DFT results

DFT-r2SCAN gives an In atom (bonded to 4 O; to 5 O without the defect; 2.45 Å from the defect) at an O vacancy holding one H (charge -1; as H on metal; the missing O was bonded to 3 In and 1 Zn; nearest metals In at 2.1 Å, Zn at 2.3 Å, In at 2.5 Å, In at 2.8 Å and Ga at 3.0 Å) in amorphous InGaZnO4 (remark: such values missed their lab check, which had only other elements; a learned potential made the glass; it may ionize in a larger cell; metals trap two of the electrons, and in HSE06 such forms are almost never as stable as charge +1; includes a lasting rearrangement of the glass) a ¹¹⁵In NMR quadrupolar coupling parameter C_Q of -252 MHz and an asymmetry parameter η of the electric field gradient tensor of 0.63.